Computed values

crystal & symmetry & method & result \\
\hline
monoclinic C$_{18}$H$_{16}$FNO & #4 & r2SCAN+rVV10 & nearest neighbours (C–H) 1.08 Å; nearest neighbours (C–C) 1.34 Å; nearest neighbours (C–F) 1.35 Å; nearest neighbours (C–N) 1.44 Å; nearest neighbours (O–N) 1.44 Å \\
rhombohedral Br$_8$CsMn$_2$Pu & #148 & r2SCAN+U+rVV10 & nearest neighbours (Mn–Br) 2.43 Å; nearest neighbours (Pu–Br) 2.88 Å; nearest neighbours (Cs–Br) 3.91 Å \\
trigonal Ag$_5$HgO$_6$Sb & #163 & DFT (r2SCAN) & nearest neighbours (Sb–O) 2.01 Å; nearest neighbours (Ag–O) 2.11 Å; nearest neighbours (Hg–O) 2.39 Å \\
hexagonal ordered NiIn$_{0.5}$Al$_{0.5}$ & #194 & DFT (r2SCAN) & nearest neighbours (Ni–Al) 2.43 Å; nearest neighbours (Ni–In) 2.63 Å \\
monoclinic Br$_7$CsTi$_2$ & #11 & r2SCAN+U+rVV10 & nearest neighbours (Ti–Br) 2.43 Å; nearest neighbours (Cs–Br) 3.75 Å \\
cubic Co$_6$Sc$_{12}$Zn & #204 & DFT (r2SCAN) & nearest neighbours (Co–Co) 2.15 Å; nearest neighbours (Sc–Co) 2.48 Å; nearest neighbours (Sc–Zn) 3.15 Å \\
NaRh(CO3)2 & R-3 & DFT (r2SCAN) & nearest neighbours (C–O) 1.28 Å; nearest neighbours (Rh–O) 2.04 Å; nearest neighbours (Na–O) 2.35 Å \\
triclinic HgSe$_3$Si & #2 & r2SCAN+rVV10 & nearest neighbours (Si–Se) 2.28 Å; nearest neighbours (Hg–Se) 2.51 Å \\
K4NaI5 & R-3m & r2SCAN+rVV10 & nearest neighbours (Na–I) 3.29 Å; nearest neighbours (K–I) 3.48 Å \\
SrCdP4O12 & P21/c & DFT (r2SCAN) & nearest neighbours (P–O) 1.48 Å; nearest neighbours (Cd–O) 2.26 Å; nearest neighbours (Sr–O) 2.50 Å \\
NiSnTaO6 & P42nm & r2SCAN+U & nearest neighbours (Ta–O) 1.94 Å; nearest neighbours (Ni–O) 1.95 Å; nearest neighbours (Sn–O) 2.04 Å \\
rhombohedral AlCaCu$_2$ & #166 & DFT (r2SCAN) & nearest neighbours (Cu–Al) 2.46 Å; nearest neighbours (Ca–Cu) 2.86 Å \\